Q: What does r2SCAN+rVV10 give for La4Sb2O (space group P21/m)?
A: The density of states at the Fermi level with spin-orbit coupling is 0.59 per eV per atom.

Task: estimate the r2SCAN result for Hf5MnZn4 (space group P4/mmm).
Answer: density of states at the Fermi level with spin-orbit coupling 0.32 per eV per atom and cohesive energy Ec including the spin-orbit interaction 4.14 eV/atom

Task: estimate the r2SCAN+rVV10 result for FrKPo4 (space group P4/mmm).
Answer: density of states at the Fermi level with spin-orbit coupling 0.39 per eV per atom

Task: estimate the r2SCAN result for Ti10GeBi6 (space group P-31m).
Answer: density of states at the Fermi level with spin-orbit coupling 0.62 per eV per atom

Q: What does r2SCAN give for Ca2Pt4GaSi3 (space group P-4m2, tetragonal)?
A: The density of states at the Fermi level with spin-orbit coupling is 0.49 per eV per atom.

Q: What does r2SCAN give for Pd4PtAgAu2 (space group P4/mmm, tetragonal)?
A: The density of states at the Fermi level with spin-orbit coupling is 1.00 per eV per atom.

Task: estimate the r2SCAN result for Hf4Al2CN (space group P-3m1, trigonal).
Answer: density of states at the Fermi level with spin-orbit coupling 0.37 per eV per atom and cohesive energy Ec including the spin-orbit interaction 6.43 eV/atom

Q: What does r2SCAN give for Ir2Pt (space group Immm, orthorhombic)?
A: The density of states at the Fermi level with spin-orbit coupling is 1.18 per eV per atom and the cohesive energy Ec including the spin-orbit interaction is 5.90 eV/atom.

Q: What does r2SCAN+rVV10 give for Y8ZnAs3Te4 (space group R-3m, rhombohedral)?
A: The density of states at the Fermi level with spin-orbit coupling is 0.22 per eV per atom.

Task: estimate the r2SCAN result for MnRh3Pt12 (space group P4/mmm).
Answer: density of states at the Fermi level with spin-orbit coupling 1.28 per eV per atom and cohesive energy Ec including the spin-orbit interaction 5.18 eV/atom

Q: What does r2SCAN give for InGa3Sn2 (space group Cmmm, orthorhombic)?
A: The density of states at the Fermi level with spin-orbit coupling is 0.42 per eV per atom.

Q: What does r2SCAN+rVV10 give for La4PtAsS2 (space group P2/m, monoclinic)?
A: The density of states at the Fermi level with spin-orbit coupling is 0.61 per eV per atom.

Task: estimate the r2SCAN result for MgCu4Au (space group F-43m, cubic).
Answer: density of states at the Fermi level with spin-orbit coupling 0.32 per eV per atom

Task: estimate the r2SCAN result for Mn2Pt9As (space group P4/mmm, tetragonal).
Answer: density of states at the Fermi level with spin-orbit coupling 0.67 per eV per atom

Task: estimate the r2SCAN+rVV10 result for BaSrCuTe3 (space group Cmcm, orthorhombic).
Answer: density of states at the Fermi level with spin-orbit coupling 0.48 per eV per atom

Q: What does r2SCAN give for TaRh2Au (space group Pmmn, orthorhombic)?
A: The density of states at the Fermi level with spin-orbit coupling is 0.54 per eV per atom.

Task: estimate the r2SCAN result for Sr2Cu4GaSn3 (space group P-4m2, tetragonal).
Answer: density of states at the Fermi level with spin-orbit coupling 0.41 per eV per atom

Task: estimate the r2SCAN result for Ca4TlPbN2 (space group Amm2, orthorhombic).
Answer: density of states at the Fermi level with spin-orbit coupling 0.19 per eV per atom

Task: estimate the r2SCAN result for SrInIrO6 (space group P-31c, trigonal).
Answer: density of states at the Fermi level with spin-orbit coupling 0.53 per eV per atom

Task: estimate the r2SCAN result for MgIn12Sn3 (space group P4/mmm, tetragonal).
Answer: density of states at the Fermi level with spin-orbit coupling 0.44 per eV per atom

Task: estimate the r2SCAN result for LaAuAsO (space group P4/nmm).
Answer: density of states at the Fermi level with spin-orbit coupling 0.58 per eV per atom

Task: estimate the r2SCAN result for SrMg3Ir2 (space group P6/mmm, hexagonal).
Answer: density of states at the Fermi level with spin-orbit coupling 0.50 per eV per atom

Q: What does r2SCAN give for Co3Ir2 (space group R-3m)?
A: The density of states at the Fermi level with spin-orbit coupling is 1.02 per eV per atom and the cohesive energy Ec including the spin-orbit interaction is 5.28 eV/atom.

Q: What does r2SCAN give for MnIrP (space group Pnma, orthorhombic)?
A: The density of states at the Fermi level with spin-orbit coupling is 0.42 per eV per atom and the cohesive energy Ec including the spin-orbit interaction is 4.93 eV/atom.

Q: What does r2SCAN give for V2RhIr (space group P4/mmm, tetragonal)?
A: The density of states at the Fermi level with spin-orbit coupling is 0.83 per eV per atom and the cohesive energy Ec including the spin-orbit interaction is 5.72 eV/atom.

Q: What does r2SCAN+rVV10 give for LaSnS (space group P4/nmm, tetragonal)?
A: The density of states at the Fermi level with spin-orbit coupling is 0.47 per eV per atom.

Task: estimate the r2SCAN+U+rVV10 result for Cs2MnI6 (space group Fm-3m, cubic).
Answer: density of states at the Fermi level with spin-orbit coupling 0.63 per eV per atom

Task: estimate the r2SCAN result for NbSn2 (space group P6222, hexagonal).
Answer: density of states at the Fermi level with spin-orbit coupling 0.67 per eV per atom

Task: estimate the r2SCAN result for Ba3In2PaO9 (space group P-3m1, trigonal).
Answer: density of states at the Fermi level with spin-orbit coupling 0.50 per eV per atom

Task: estimate the r2SCAN result for HfZn2Ga2 (space group Cmcm, orthorhombic).
Answer: density of states at the Fermi level with spin-orbit coupling 0.28 per eV per atom

Q: What does r2SCAN give for CuAu6 (space group P4/mmm, tetragonal)?
A: The density of states at the Fermi level with spin-orbit coupling is 0.26 per eV per atom.

Q: What does r2SCAN give for Ca2Pt5Ga4 (space group Fmmm, orthorhombic)?
A: The density of states at the Fermi level with spin-orbit coupling is 0.28 per eV per atom.